amorphous phase of InGaZnO$_{4}$ (3 K/ps quench), Ga atom (bonded to 4 O; to 5 O without the defect; 2.38 Å from the defect) at an O vacancy holding one H (charge -1; as H on metal; the missing O was bonded to 3 Ga; nearest metals Ga at 1.9 Å, Ga at 2.4 Å, Ga at 2.5 Å, Ga at 2.7 Å and Zn at 3.4 Å) | HSE06 on r²SCAN geometries (remark: such values missed their lab check; a learned potential made the glass; it may ionize in a larger cell; metals trap two of the electrons, and in HSE06 such forms are almost never as stable as charge +1) | C_Q(⁷¹Ga) 33.0 MHz